Sc2Rh2TeS (P-4m2) was studied in GGA-PBEsol, where its highest zone-center phonon frequency of the computed cell equals 287.5 cm⁻¹ and its ΔE_mix vs. F-43m ScRhTe and F-43m ScRhS equals 49.75 meV atom⁻¹.